Calculated properties

AuTc$_{2}$Zr$_{3}$ (space group P4/mmm, #123)
functional: DFT-r2SCAN
L*: 77
CIELAB a*: 0.00
CIELAB b*: -3
chroma C*: 3

CeRb$_{5}$O$_{4}$ (space group Cmmm, #65)
functional: r²SCAN+rVV10
luminous transmittance of a 10 nm thick film: 96 %
width of the hyperbolic region: 0.59 eV
average interband contribution to Im(ε) in the 800–2500 nm range: 3.6

IrRuY$_{2}$ (space group Fm$\bar{3}$m, #225)
functional: DFT-r2SCAN
Fermi-level DOS including spin-orbit effects: 0.45 per eV per atom
atomization energy per atom with SOC: 5.77 eV per atom

Na3Y2ScSe6 (space group C2/m)
functional: r²SCAN+rVV10 shifted to the HSE06 gap
long-wavelength refractive index: 2.39
high-frequency dielectric constant ε$_{∞}$: 5.72
index of refraction at 589 nm: 2.56
long-wavelength birefringence: 0.141
refractive-index anisotropy at 589 nm: 0.199
absorption threshold for vertical transitions at α = 1 μm⁻¹: 3.32 eV

CaBa$_{2}$O$_{2}$F$_{2}$ (space group I4/mmm, #139)
functional: DFT-r2SCAN
ΔE$_{hull}$: 96 meV atom⁻¹
cohesive energy: 5.35 eV per atom
theoretical density: 4.85 g cm⁻³

Ca2Pd3Ga4Ge (space group P-4m2)
functional: DFT-r2SCAN
electric field gradient V$_{zz}$ at Ca: 1.58 ×10²¹ V/m²
Ca-site field-gradient asymmetry parameter: 0.40
Ca quadrupolar coupling magnitude: 1.55 MHz
highest Ca NQR frequency: 0.328 MHz
electric field gradient V$_{zz}$ at Ge: -7.15 ×10²¹ V/m²
Ge-site field-gradient asymmetry parameter: 0.00

RbC$_{6}$HO$_{4}$Cl$_{2}$·2H$_{2}$O (space group P2$_{1}$/c, #14)
functional: r²SCAN+rVV10
B$_{0}$: 22 GPa

Cr$_{4}$AlAgSe$_{8}$ (space group F$\bar{4}$3m, #216)
functional: r²SCAN with spin–orbit coupling
orbital contribution to the Ag magnetic moment with spins oriented along the a axis: 0.004 Bohr magnetons
orbital contribution to the Cr magnetic moment with spins oriented along the a axis: -0.004 Bohr magnetons

GeS (space group P4/m, #83)
functional: r²SCAN+rVV10
B$_{0}$: 17 GPa
measured: GeS (alpha-SnS type, Pnma): bulk modulus = 40.7 GPa

SnY$_{4}$N$_{3}$ (space group P6$_{3}$/mmc, #194)
functional: DFT-r2SCAN
nitrogen 2p occupation number per atom: 4.1
band center ε_2p − E$_{F}$ of occupied N states: -3.61 eV

BiCrUO6 (space group P-31c)
functional: DFT-HSE06
computed E$_{g}$ (direct): 3.05 eV
computed band gap including spin-orbit coupling: 2.85 eV

BiSbTe$_{3}$ (space group R3m, #160)
functional: r²SCAN+rVV10
band gap pressure coefficient: -136 meV/GPa
computed derivative of the band gap with respect to ln V: 3.80 eV
computed direct band gap deformation potential ∂E$_{g}$,dir/∂ln V: 3.80 eV
bulk modulus under hydrostatic loading: 27.9 GPa

Pd$_{6}$YSb (space group P4/mmm, #123)
functional: DFT-r2SCAN
Fermi-level DOS including spin-orbit effects: 0.41 per eV per atom

PdRhMg$_{2}$ (space group Fm$\bar{3}$m, #225)
functional: DFT-r2SCAN
N_4d(E$_{F}$) of Rh in states/(eV·Rh atom): 0.36
N_4d(E$_{F}$) of Pd in states/(eV·Pd atom): 0.10

Al$_{6}$GaZn$_{8}$ (space group P$\bar{3}$, #147)
functional: DFT-r2SCAN
ε$_{2}$ at 0.5 eV excluding the intraband (Drude) term: 184
ε$_{2}$ at 0.75 eV excluding the intraband (Drude) term: 138
ε$_{2}$ at 1 eV excluding the intraband (Drude) term: 118
ε$_{2}$ at 1.25 eV excluding the intraband (Drude) term: 90
ε$_{2}$ at 1.5 eV excluding the intraband (Drude) term: 55
ε$_{2}$ at 2 eV excluding the intraband (Drude) term: 25

In$_{2}$Mg$_{2}$RbCl$_{7}$ (space group C2/m, #12)
functional: r²SCAN+rVV10
electron effective mass along the a axis: 0.44 m₀
m$_{e}$*[010]: 1.3 m₀